Task: estimate the r²SCAN+rVV10 result for an O atom (in C2H3O2; bonded to C, and to Al of the surface; one of 2 alike) of reacted acetic acid (split into C2H3O2 (on Al) and H (on N)) on pristine AlN(10-10) (surface concentration Γ = 1.08 nm⁻²) (remark: other products may be lower).
Answer: interatomic distance between bonded O and C atoms 1.26 Å, O–Al bond length to the surface 1.86 Å and height above the topmost non-hydrogen atom of the adsorbate-free surface 1.7 Å

Task: estimate the transition-state theory on rev-vdW-DF2//r²SCAN+rVV10 result for the reaction Ru(dmbd)(CO)3 → Ru(dmbd)(CO)2* + CO* (Ru(dmbd)(CO)3 = tricarbonyl(2,3-dimethylbutadiene)ruthenium) on Mo(110)-(2×1)-O (0.5 ML, threefold hollow sites) (surface cell area 1.12 nm², p = 10 Pa) (remark: this method missed its lab check on sticking probabilities; includes a rearrangement of the surface).
Answer: activation energy of the reaction from the adsorbed state, from the local Arrhenius slope at 250 °C 0.24 eV, log10 of the rate constant from the adsorbed state in s⁻¹ at 250 °C 10.9 and log10 of forward reaction events per site per second at 250 °C, disregarding the reverse reaction 4.1